ZnCl2 (No. 166) / hybrid DFT (HSE06) / calculated direct gap E_g^dir 5.90 eV
Cs3P7 (No. 161) / hybrid DFT (HSE06) / calculated direct gap E_g^dir 2.97 eV
B-Nb2O5 / hybrid DFT (HSE06) / calculated direct gap E_g^dir 4.27 eV / calculated density 5.24 g/cm^3 / decomposition energy ΔE_d (compound minus competing phases) 20 meV per atom [lab value: density = 5.29 g/cm³ (B, X-ray); Nb2O5 (orthorhombic, Pbam): band gap = 3.5 eV]
YAlN2 (No. 129) / hybrid DFT (HSE06) / calculated direct gap E_g^dir 1.51 eV / calculated density 5.04 g/cm^3